Simulation summary

With HSE06@PBE, we obtain for a sheet of As2Se3 (+1.2% biaxial strain in its plane) a calculated band gap of 1.05 eV.

With GGA-PBEsol, we obtain for ZnO<sub>2</sub> (zinc peroxide) (space group No. 205) a calculated smallest direct gap of 2.285 eV.